1. WC-type zirconium monotelluride: DFT (r2SCAN) (remark: doubtful: it includes the strain energy of another functional's geometry) formation energy -1.05 eV per atom
2. BaGaGeH [P3m1]: DFT (PBEsol) formation energy -0.56 eV per atom
3. Zr3NbN4 [Pm-3m, cubic]: DFT (r2SCAN) formation energy -1.73 eV per atom
4. Ti3AlC [Pm-3m, cubic]: DFT (PBEsol) formation energy -0.64 eV per atom
5. Hf2Li [I4/mmm, tetragonal]: DFT (PBEsol) formation energy 0.16 eV per atom
6. HfZr2CN2 [P3m1, trigonal]: PET-OMAD-S (machine-learned potential) formation energy -1.68 eV per atom
7. HfWN2 [P-6m2, hexagonal]: DFT (PBEsol) formation energy -1.05 eV per atom
8. chalcopyrite lithium gallium telluride: DFT (PBEsol) formation energy -0.58 eV per atom
9. L12 LuAl3: SevenNet-0 (machine-learned potential) formation energy -0.42 eV per atom
10. Pb2SnSe3 [I4/mmm]: MACE-MPA-0 (machine-learned potential) formation energy -0.53 eV per atom
11. Nb2TaC3 [P-3m1]: PET-OMAD-S (machine-learned potential) formation energy -0.65 eV per atom
12. AgCuPt [F-43m, cubic]: DFT (PBEsol) formation energy 0.30 eV per atom
13. ZrSiC2 [P6_3mc, hexagonal]: DFT (r2SCAN) formation energy -0.11 eV per atom
14. In2AlN2Sb [I-4m2, tetragonal]: DFT (LDA) formation energy -0.43 eV per atom
15. Ni3Sc2S2 [R-3m]: DFT (LDA) formation energy -0.97 eV per atom
16. Nb2AlC MAX phase: DFT (r2SCAN) formation energy -0.63 eV per atom
17. Zr2HfN3 [P-3m1]: DFT (PBE) formation energy -1.77 eV per atom
18. ZrTa3C4 [Pmmm, orthorhombic]: PET-MAD-S 1.6 (machine-learned potential) formation energy -0.81 eV per atom
19. ScInYN3 [P3m1]: DFT (PBE) formation energy -1.12 eV per atom
20. TiVC [R3m, rhombohedral]: DFT (PBE) (remark: doubtful: it includes the strain energy of another functional's geometry) formation energy -0.55 eV per atom
21. WVN2 [P-6m2, hexagonal]: DFT (PBE) formation energy -0.94 eV per atom
22. TiSiSe [P4/nmm]: DFT (LDA) formation energy -0.98 eV per atom
23. CdAu5 [F-43m]: DFT (PBEsol) formation energy 0.05 eV per atom
24. LaAgSb2 [P4/nmm, tetragonal]: DFT (LDA) formation energy -0.78 eV per atom